formula; space group; case; method; mean electron effective mass [electron masses]
Zn3P2O8; P-1; -0.75% [010] uniaxial strain; N12; 0.46
Pb2CdS2Se; C2; -; SOGGA; 0.18